Simulation summary

r2SCAN meta-GGA gives Ba₂Nb₂O₇ (No. 12) (at 4 GPa) a first-shell O bond distance (max.) of 1.970 Å and a ΔV/V_0 of -17.52 %. SevenNet-0 (machine-learned potential) gives NbTi₃Si₂Ge₂ (No. 6) a lowest ω_opt(Γ) (< 0 if imaginary) of 94.79 cm⁻¹. SevenNet-0 (machine-learned potential) predicts that Zr₂N₂Te (No. 194) (at 10 GPa) has a V/N of 16 Å³ per atom. GGA-PBEsol gives ScPdPtSn (No. 216) (remark: without LO-TO splitting) a highest phonon wavenumber at q = 0 (without LO–TO splitting) of 212 cm⁻¹. r2SCAN meta-GGA predicts that ScAlN2 (P4/mmm) (at 4 GPa) has a ΔV/V_0 of -1.653 %. r2SCAN meta-GGA gives TaNb5Co2 (I4/mmm) a V/N of 16 Å³ per atom. GGA-PBEsol predicts that RhAl₆Ge₂ (No. 189) has a lowest ω_opt(Γ) (< 0 if imaginary) of 85.50 cm⁻¹, a ρ_ph(300 K) in the ab plane of 21.32 micro-ohm cm, a c-axis resistivity due to electron-phonon scattering at 300 K of 8.295 micro-ohm cm, a dimensionless electron–phonon coupling λ_el-ph of 0.324 and an average distance an electron travels between collisions at 300 K of 13.80 nm. r2SCAN+D4 predicts that MgCd₃S₃Se (No. 156) (at 1 GPa) has a static k value of 8.